Computed values

[DFT-r2SCAN] hafnium zirconium titanium arsenide (Hf6ZrTiAs2) [P4/mmm]: density = 9.408 g/cm³, mean distance to the nearest neighbour = 2.664 Å, lattice constant a = 4.865 Å, lattice constant c = 10.14 Å, mean distance from the As site to its 6 nearest neighbours = 2.535 Å
[PET-MAD-S 1.6 (machine-learned potential)] Mg-Au-Zn compound MgAu5Zn2 [I4/mmm]: elastic constant C44 = 40.53 GPa, Poisson's ratio (Hill average) = 0.409, longitudinal speed of sound in a polycrystal = 3.095 km/s, transverse speed of sound in a polycrystal = 1.217 km/s, elastic Debye temperature = 160.8 K
[MACE-MPA-0 (machine-learned potential)] Sc3Au2Cu [P-3m1]: elastic constant C44 = 35.75 GPa, Poisson's ratio (Hill average) = 0.298, longitudinal speed of sound in a polycrystal = 3.940 km/s, transverse speed of sound in a polycrystal = 2.114 km/s, elastic Debye temperature = 263.2 K
[DFT-r2SCAN] Cu2CdGeSe2Te2 [C2], -2.4% biaxial strain in the (010) plane (remark: doubtful: the gap is so narrow that the bands may be crossed or inverted): calculated smallest direct gap = 0.142 eV